Compound	Symmetry	System	Theory	Result
tetragonal CaFeMnGe₂	I4̄m2	-	LAK	total magnetic moment per atom 1.24 Bohr magnetons per atom
Sc3Pt2Zn	P4/mmm	-	PET-OMat-S (machine-learned potential)	E_f -0.97 eV/atom
monoclinic Mo₂WRu₃Ni₆	C2/m	under biaxial strain of -3.6% in the (001) plane, other dimensions fixed	PET-OMat-S (machine-learned potential)	elastic strain energy 68.21 meV/atom; mean in-plane stress (negative in compression) -26.49 GPa
orthorhombic BiNO₂F₆	Cmmm	-	rVV10	electron band mass 0.86 mₑ